Calculated properties

- Pb6SSe3Te2 (Pm), +3% uniaxial strain along [001]: PBEsol strain energy 3.726 meV atom⁻¹, uniaxial normal stress (compression negative) 1.370 GPa
- anatase TiO2 (I41/amd), -1% biaxial strain in the (110) plane: GFN1-xTB (tight binding) strain energy 1.412 meV atom⁻¹, average in-plane normal stress (+ tensile, − compressive) -2.247 GPa